Computed values

| crystal | symmetry | theory | result |
|---|---|---|---|
| Rb2MnAlSe4 | Fddd | r2SCAN+rVV10 | Vzz(Rb) 3.18 ×10²¹ V/m²; EFG asymmetry (Rb) 0.45; Rb quadrupolar coupling magnitude 10.2 MHz; maximum rubidium nuclear quadrupole resonance (NQR) frequency 5.30 MHz; Vzz(Mn) 0.50 ×10²¹ V/m²; EFG asymmetry (Mn) 0.69 |
| Ca5AgO6 | C2/m, no. 12 | r²SCAN | Vzz(Ag) -11.0 ×10²¹ V/m²; EFG asymmetry (Ag) 0.09 |
| Hf2ZrNi4Bi2Sb2 | I-42m, no. 121 | r²SCAN | Vzz(Hf) 2.14 ×10²¹ V/m²; EFG asymmetry (Hf) 0.00; Hf quadrupolar coupling magnitude 174 MHz; maximum hafnium nuclear quadrupole resonance (NQR) frequency 37.3 MHz; Vzz(Zr) -1.63 ×10²¹ V/m²; EFG asymmetry (Zr) 0.00 |
| Y2Rh5ZnGe2 | P4/mbm, no. 127 | r²SCAN | Vzz(Ge) -2.60 ×10²¹ V/m²; EFG asymmetry (Ge) 0.19; Ge quadrupolar coupling magnitude 12.3 MHz; maximum germanium nuclear quadrupole resonance (NQR) frequency 2.05 MHz |
| YCoSiN | P4/nmm | r²SCAN | Vzz(Y) -7.89 ×10²¹ V/m²; EFG asymmetry (Y) 0.00; Vzz(Co) 0.83 ×10²¹ V/m²; EFG asymmetry (Co) 0.00; Co quadrupolar coupling magnitude 8.41 MHz; maximum cobalt nuclear quadrupole resonance (NQR) frequency 1.80 MHz |
| Y4RuPd2 | R-3m | r²SCAN | Vzz(Ru) 1.44 ×10²¹ V/m²; EFG asymmetry (Ru) 0.00; Ru quadrupolar coupling magnitude 16.0 MHz; maximum ruthenium nuclear quadrupole resonance (NQR) frequency 4.80 MHz; Vzz(Pd) -3.20 ×10²¹ V/m²; EFG asymmetry (Pd) 0.00 |
| RaCaGe | P4/nmm, no. 129 | r²SCAN | Vzz(Ra) 7.51 ×10²¹ V/m²; EFG asymmetry (Ra) 0.00; Vzz(Ca) 0.91 ×10²¹ V/m²; EFG asymmetry (Ca) 0.00; Ca quadrupolar coupling magnitude 0.899 MHz; maximum calcium nuclear quadrupole resonance (NQR) frequency 0.193 MHz |
| GdCrTeO6 | P-31c, no. 163 | r2SCAN+U | Vzz(Gd) -8.54 ×10²¹ V/m²; EFG asymmetry (Gd) 0.00; Gd quadrupolar coupling magnitude 262 MHz; maximum gadolinium nuclear quadrupole resonance (NQR) frequency 131 MHz; Vzz(Cr) 0.92 ×10²¹ V/m²; EFG asymmetry (Cr) 0.01 |
| Sr3Pd3Cu2 | Cmcm, no. 63 | r²SCAN | Vzz(Cu) 1.99 ×10²¹ V/m²; EFG asymmetry (Cu) 0.11; Cu quadrupolar coupling magnitude 10.6 MHz; maximum copper nuclear quadrupole resonance (NQR) frequency 5.31 MHz |
| Li4Re3O8 | R-3m, no. 166 | r²SCAN | Vzz(Re) 25.9 ×10²¹ V/m²; EFG asymmetry (Re) 0.10; Re quadrupolar coupling magnitude 1214 MHz; maximum rhenium nuclear quadrupole resonance (NQR) frequency 363 MHz |
| Sr5YTe6 | C2/m | r2SCAN+rVV10 | Vzz(Y) 0.13 ×10²¹ V/m²; EFG asymmetry (Y) 0.79 |
| NaLiTlCl3 | P21/m | r2SCAN+rVV10 | Vzz(Na) -0.148 ×10²¹ V/m²; EFG asymmetry (Na) 0.73; Na quadrupolar coupling magnitude 0.373 MHz; maximum sodium nuclear quadrupole resonance (NQR) frequency 0.202 MHz; Vzz(Li) 0.05 ×10²¹ V/m²; EFG asymmetry (Li) 0.08 |
| C10H28Co2N2O18 | P-1, no. 2 | r2SCAN+U+rVV10 | Vzz(N) 4.00 ×10²¹ V/m²; EFG asymmetry (N) 0.06; N quadrupolar coupling magnitude 1.98 MHz; maximum nitrogen nuclear quadrupole resonance (NQR) frequency 1.51 MHz; Vzz(Co) -12.2 ×10²¹ V/m²; EFG asymmetry (Co) 0.52 |
| CsZn2(BO3)Cl2 | R32, no. 155 | r²SCAN | Vzz(Cs) -1.13 ×10²¹ V/m²; EFG asymmetry (Cs) 0.00; Cs quadrupolar coupling magnitude 0.094 MHz; maximum cesium nuclear quadrupole resonance (NQR) frequency 0.020 MHz; Vzz(Zn) 1.14 ×10²¹ V/m²; EFG asymmetry (Zn) 0.00 |
| BaCaSn3 | Cmce | r²SCAN | Vzz(Ca) 1.22 ×10²¹ V/m²; EFG asymmetry (Ca) 0.69; Ca quadrupolar coupling magnitude 1.20 MHz; maximum calcium nuclear quadrupole resonance (NQR) frequency 0.245 MHz |
| FrGdCdSe3 | Cmcm, no. 63 | r2SCAN+rVV10 | Vzz(Fr) 13.5 ×10²¹ V/m²; EFG asymmetry (Fr) 0.08; Vzz(Gd) 7.15 ×10²¹ V/m²; EFG asymmetry (Gd) 0.50; Gd quadrupolar coupling magnitude 220 MHz; maximum gadolinium nuclear quadrupole resonance (NQR) frequency 114 MHz |